Calculated properties

trigonal ordered RbYTe1.5Se0.5 [No. 156] / r2SCAN+rVV10 / calculated min. direct gap: 2.39 eV / calculated band gap in the presence of spin-orbit coupling: 1.25 eV
orthorhombic RbAgThSe3 [No. 63] / r2SCAN+rVV10 / enthalpy of formation: -1.5 eV/atom
trigonal HgSb2 [No. 164] / r2SCAN+rVV10 / D(EF) with spin-orbit interaction: 0.32 per eV per atom
hexagonal LaAl2 [No. 191] / r2SCAN meta-GGA / C_abs/V of a small sphere in water (400–700 nm): 15 μm²/μm³ / C_abs/V of a small sphere in water (700–1350 nm): 5.7 μm²/μm³
monoclinic Rb2PaNpSe4 [No. 10] / r2SCAN+rVV10 / distance between the nearest protactinium and selenium atoms: 2.91 Å / distance between the nearest neptunium and selenium atoms: 2.96 Å / distance between the nearest rubidium and selenium atoms: 3.39 Å
Y3Mg3Ir2Pt [P-62m] / r2SCAN meta-GGA / C_abs/V of a small sphere in water (400–700 nm): 16 μm²/μm³ / C_abs/V of a small sphere in water (700–1350 nm): 4.4 μm²/μm³
rhombohedral NbV2C2 [No. 166] / r2SCAN meta-GGA / unscreened free-carrier plasma energy ħω_p: 4.76 eV / lowest principal unscreened plasma frequency: 4.70 eV / lowest plasmon energy ħω_pl: 23.21 eV / fraction of incident sunlight absorbed by an opaque specimen: 42 % / T_lum (film thickness 10 nm): 21 % / hyperbolic bandwidth: 0.00 eV
Ca3Cu4Si2 [C2/m] / r2SCAN meta-GGA / atomic volume: 19 Å^3/atom